1. TaB₂ (tantalum boride) in P6/mmm, interstitial Si diffusion: HSE06 on r²SCAN geometries (remark: not checked against measurements; a lower path may be missing; a hybrid on so coarse a k-mesh is unreliable in a metal) migration energy in the (001) plane 3.76 eV
2. amorphous InGaZnO_x (In/Ga/Zn molar ratio 3/2/1), O atom (bonded to 2 In and 2 Zn; 3.49 Å from the defect) at an O vacancy (charge 0; the missing O was bonded to 1 In, 1 Ga and 1 Zn; nearest metals Zn at 1.5 Å, Ga at 1.7 Å, In at 2.5 Å, In at 3.1 Å and Ga at 3.4 Å): r2SCAN (remark: not checked against measurements; a learned potential made the glass; with the core hole its sign may differ) initial-state O 1s core-level shift (CLS) from the mean O binding energy in the defect-free film 0.38 eV, defect-induced initial-state shift in the O 1s binding energy of the same atom -0.06 eV
3. an O vacancy with 2 N in place of 2 O beside it near the interface of orthorhombic Hf0.5Zr0.5O2(100) on amorphous SiO2, 0.3 Å into the orthorhombic Hf0.5Zr0.5O2 from interface 1: HISS (remark: one site in one model; a metastable level in HSE06; includes a wider rearrangement of the stack; the same calculation in HSE06 missed its lab check) ε(+3/+2) above the valence band of orthorhombic-phase Hf₀.₅Zr₀.₅O₂ 2.50 eV
4. amorphous SiO2 with 4.1 OH per nm², reaction O-H* + SiH3(NiPr2) → O-SiH2(NiPr2)* + H2 (first ligand exchange), 1.45 nm² cell: transition-state theory on r²SCAN+rVV10 (remark: this method missed its lab check on barriers; one patch of a glass that a learned potential made) log10 k for the surface reaction of the adsorbed reactant (k in s⁻¹, 100 °C) -8.6, log10 k for the surface reaction of the adsorbed reactant (k in s⁻¹, 200 °C) -4.1, log10 k for the surface reaction of the adsorbed reactant (k in s⁻¹, 300 °C) -1.2, log10 k for the surface reaction of the adsorbed reactant (k in s⁻¹, 400 °C) 0.8
5. rutile TiO2 in P42/mnm, Fe on Ti's site: HSE06 minimum Fe–O interatomic distance in charge state +3 1.74 Å, Fe off-site displacement, q = +3 0.24 Å, minimum Fe–O interatomic distance in charge state 0 1.87 Å, Fe off-site displacement, q = 0 0.00 Å, minimum Fe–O interatomic distance in charge state -1 2.01 Å, Fe off-site displacement, q = -1 0.00 Å
6. bare (001) surface of monoclinic HfO₂, surface Hf atom (bonded to 5 O and H, and to C of the adsorbate; 0.8 Å below the adsorbate-free surface's top heavy atom) beside intact adsorbed AlEt3, coverage 0.95 per nm²: r²SCAN ΔSCF on r²SCAN+rVV10 geometries (remark: its lab check passed, but had no case like this; the surface is metastable, as it has a lower form; its calibration, in a metal, may not carry over; at best metastable, as a reacted form is lower; less sure for a transition metal in a compound) Hf 4f7/2 binding energy (referenced to the vacuum level of the adsorbate-free surface, calibrated to one measured line) 22.18 eV
7. bare W(110), surface W atom (bonded to 10 W, and to Cl of the adsorbate; level with the adsorbate-free surface's top heavy atom; one of 7 alike) beside reacted NbCl5 (split into Cl2Nb (on W) and 3 × Cl (on W)), coverage 0.88 per nm²: PBEsol ΔSCF on r²SCAN+rVV10 geometries (remark: its lab check passed, but had no case like this; other products may be lower) W 4f7/2 core-level binding energy relative to EF (calibrated against one experimental peak) 31.28 eV, ΔEB(W 4f7/2) relative to the substrate line -0.11 eV
8. the reaction Mo((CH3)3CN)2(N(CH3)2)2* → Mo(CH3C(CH2)(CH3)N)((CH3)3CN)(N(CH3)2)2* + H* on Mo(110) precovered with 5.7 CH3 per nm², 1.75 nm² cell: RPBE//rev-vdW-DF2 (remark: getting through the layer probably has a higher barrier; the reactant is unbound in this method, so this means little) reaction barrier measured from the adsorbed reactant 4.88 eV
9. a-Ga-Zn-O (cation ratio Ga:Zn = 5:1), O atom (neighbours Ga at 1.87 Å (which has 4 O), Ga at 1.89 Å (4 O), Ga at 1.91 Å (4 O)), defect-free, quenched sample 6: LAK ΔSCF on r²SCAN geometries (remark: not checked against measurements; a learned potential made the glass) XPS chemical shift ΔEb of the O 1s level relative to its mean in the defect-free film 0.87 eV
10. melt-quenched amorphous InGaZnO₄ (quench rate 3 K/ps), O atom (neighbours Ga at 1.86 Å (which has 4 O), In at 2.08 Å (5 O), In at 2.17 Å (6 O)), defect-free, quenched sample 8, 1 eV broadening, energy scale calibrated to ZnO's measured peak: r²SCAN with a full core hole (remark: not checked against measurements; a learned potential made the glass) O K-edge XANES peak height (absolute cross section, peak 1 of 2) 0.97 Mb, σ_abs at O K-edge peak 2 of 2 1.08 Mb
11. wurtzite AlN(0001) film sandwiched between Ti-terminated TiN(111) electrodes under short-circuit conditions, 8 cation planes thick, rock-salt TiN strained to fit the film, abrupt single-domain model, with 1 N added for each outermost cation at its top interface, polarized toward the top interface: r²SCAN+rVV10 (remark: not checked against measurements) normal component of the electric field within the film (negative if directed against the polarisation) 5.2 MV/cm
12. cubic Sc2O3 in Ia-3, vacancy of O next to interstitial H, charge +1, C1 symmetry, local vibrational mode: the 2nd highest of 3: r2SCAN (remark: the H fills the vacancy) harm. freq. 960 cm⁻¹
13. the gas-phase oxidative addition Rh(Me-amd)(CO)2 + PH3 → RhH(Me-amd)(PH2)(CO)2, Me-amd: N,N'-dimethylacetamidinate: ωB97M-V//ωB97X-D3(BJ) (remark: this method missed its lab check on transition metals' reaction enthalpies) ΔHr(T = 298 K) 10.2 kJ mol⁻¹, ΔG_rxn (100 °C, 1 bar) 66.4 kJ mol⁻¹, ΔG_rxn (200 °C, 1 bar) 81.8 kJ mol⁻¹, ΔG_rxn (300 °C, 1 bar) 97.0 kJ mol⁻¹, ΔG_rxn (400 °C, 1 bar) 112.1 kJ mol⁻¹
14. reaction SiF* → F* + Si* on Si-terminated ZrSi2(021) (axes c < a < b): harmonic transition-state theory on rev-vdW-DF2 (remark: this method missed its lab check on barriers) log10 k_fwd (s⁻¹) at 200 °C 1.3, log10 k_fwd (s⁻¹) at 300 °C 3.3, log10 k_fwd (s⁻¹) at 400 °C 4.7, log10 of the reverse rate constant in s⁻¹ at 300 °C, per site at unit coverages 3.6
15. amorphous InGaZnO_x (In/Ga/Zn molar ratio 4/2/3), In atom (neighbours O at 2.17, 2.18, 2.21, 2.21, 2.29 and 2.30 Å; nearest metal Zn at 3.02 Å; 7.31 Å from the defect) at an O vacancy holding one H (charge 0; as H on metal; the missing O was bonded to 3 In; nearest metals In at 2.1 Å, In at 2.2 Å, In at 2.3 Å, Ga at 3.0 Å and Zn at 3.4 Å): HSE06 on r²SCAN geometries (remark: a learned potential made the glass; it may ionize in a larger cell; this form is never the stable one in HSE06) Ns↑ − Ns↓ in the atom's PAW sphere 0.003 electrons, p-projected spin density integrated over the atomic PAW sphere 0.001 electrons, atomic d spin population ρd within the PAW radius 0.000 electrons
16. hydroxylated α-Al₂O₃(11̄02) surface, 4.1 terminal OH groups and 4.1 bridging OH groups per nm², ordered monolayer of the aminosilane C8H21NSi (O-H* + R-SiMe2(NMe2) → O-SiMe2R* + HNMe2, R = butyl): rev-vdW-DF2 (remark: this kind of calculation missed its lab check) packing density with the lower energy per molecule (2.05 vs. 2.74) 2.05 molecules/nm²
17. Mg/Si co-substituted Al₀.₆₇Sc₀.₃₃N in the layered hexagonal phase, kept flat, with cation-site fractions of 4.17% and 4.17%, respectively, stress-free, one quasi-random Al28Sc16Si2Mg2N48 cell: r²SCAN+rVV10 effective coordination number of Al 4.6, average bond length of Al 1.976 Å, effective coordination number of Sc 4.8, average bond length of Sc 2.109 Å, effective coordination number of Si 4.5, average bond length of Si 1.869 Å
18. β-Ga₂O₃, Ge-Be pair (Ge_Ga–Be_Ga), charge +1, spin 1/2, on the Ga site with 4 O at a mean 1.84 Å and the Ga site with 4 O at a mean 1.84 Å, about C1 symmetry: DD-PBE0 on HSE06 geometries summed spin population Σρ(Be) -0.01 electrons, summed spin population Σρ(Ga) -0.01 electrons, summed spin population Σρ(Ge) 0.00 electrons, summed spin population Σρ(O) 1.02 electrons
19. C in Fd-3m, Ag on C's site, charge -1, spin 1, about C3v symmetry, nucleus: C with 4 C at 1.54 to 1.56 Å, 2.97 Å from the atom with the most spin, mean of 3 alike: PBEsol on HSE06 geometries isotropic ¹³C hyperfine coupling constant 3.90 MHz, dipolar ¹³C hyperfine coupling constant T (A∥ = a_iso + 2T) -0.47 MHz, Voronoi spin population of the atom 0.014 electrons
20. ordered Hf₀.₅Zr₀.₅O₂ in Pc, vacancy-Mg pair (V_O–Mg_Hf), on the O site with 2 Hf + 2 Zr neighbours at a mean 2.19 Å, net spin 1 μB at charge -1 and 0 μB at charge -2, in a metastable form at charge -1: HISS (remark: such values missed their lab check) structural relaxation energy of the q = -1 state from the atomic positions of the q = -2 state 1.01 eV, Huang–Rhys factor in charge state -1, starting from the geometry of charge state -2 26, effective phonon energy at charge -1, -1/-2 configuration coordinate 32 meV, structural relaxation energy of the q = -2 state from the atomic positions of the q = -1 state 0.96 eV, Huang–Rhys factor in charge state -2, starting from the geometry of charge state -1 25, effective phonon energy at charge -2, -1/-2 configuration coordinate 32 meV
21. bare In0.5Ga0.5As(110), C atom (in CH3; bonded to 3 H, and to Ga of the surface) of reacted GaMe3 (split into C2H6Ga (on As) and CH3 (on Ga)), coverage 0.69 per nm²: HSE06 ΔSCF on r²SCAN+rVV10 geometries (remark: not checked against measurements; the alloy is an ordered stand-in; other products may be lower) ΔEB(C 1s) relative to gas-phase TMGa (C bound to 3 H and Ga) -1.67 eV
22. Nb in Im3̄m, substitutional V on the Nb site at the 1/2⟨111⟩ edge dislocation, Burgers vector 1/2⟨111⟩, line along ⟨112⟩, glide plane (110), one defect per 8.0 Å of line: RPBE on PBEsol geometries (remark: the same calculation in r2SCAN missed its lab check in other metals) dislocation binding energy Eb (Eb > 0 means attraction) 0.43 eV
23. bilayer of H-MoSTe (S-Mo-Te from the bottom) sliding from AbA BcB to AbA CaC stacking, sites lettered from the bottom, anions in capitals: LDA (remark: not checked against measurements; rough, as the gap is nearly or fully closed) Δ(V_vac,top − V_vac,bottom) 132.5 mV, switchable out-of-plane polarization P_2D (half the absolute change in dipole per area) 0.587 pC/m, sliding barrier out of AbA BcB stacking 36.00 meV per unit cell, sliding barrier per area (out of AbA BcB stacking) 3.836 meV/Å², interlayer sliding barrier starting from the AbA CaC configuration 10.67 meV per unit cell, peak interlayer shear stress (out of AbA BcB stacking) 926 MPa
24. antiferroelectric PbZrO₃, Ru incorporated on the Zr sublattice (Ru_Zr), with the pure elements as reservoirs: r²SCAN with HSE06 band edges (remark: not checked against measurements) defect formation energy at mid-gap 8.10 eV, defect charge state q (EF at midgap) 0.00 e